Computed values

DFT-r2SCAN gives a neutral O vacancy in GdO2 in C2/m (site 4i at 0.42 0 0.57, O-rich) an unrelaxed defect formation energy of 1.30 eV and a change in net magnetic moment of 0.0 μB. r2SCAN+rVV10 gives BaSrIrSi in R3m a single-layer thickness (outermost atoms, center to center) of 4.19 Å, a lattice strain on going from bulk to free-standing monolayer of 1.4 %, a center-to-center distance between adjacent layers in the bulk of 8.68 Å and a shortest interatomic distance between layers of 4.90 Å. r2SCAN+rVV10 with HSE06 band edges gives a S-on-Sn antisite defect (S_Sn) in Sr2SnS4 in Ama2 (growth conditions most conducive to defect formation) (remark: further charges may be stable) a ΔHf (EF = E_VBM + Eg/2) of 2.34 eV. r2SCAN with HSE06 band edges gives F substituting for O (F_O) in CaAl2O4 in P21/m (on the 2e position, fractional coordinates 0.04, 0.25, 0.7) a (+/-) charge transition level above the VBM of 5.62 eV and a (+/-) charge transition level below the CBM of 1.26 eV. DFT-HSE06 predicts that the (001) surface of NiMnSc2O6 in P21/c (ending in half a plane of Sc2O2 over O, from the bulk band edges) has a CBM depth below vacuum of 2.32 eV. r2SCAN+rVV10 predicts that a self-trapped hole in TlDySe2 in R-3m (remark: no self-trapped carrier was found) has an energy gain of the trapped state over the delocalized state of 0.00 eV. DFT-HSE06 gives KGdS2(10-14) in R-3m (top layer S, then KGd, from the bulk band edges) a VBM depth below vacuum of 5.43 eV. DFT-r2SCAN predicts that Co3SnB(111) in Pm-3m (top layer half a plane of B, then Co3Sn) has a surface relaxation Δz of the outer B atoms (relative to the slab center, outward positive) of 0.04 Å.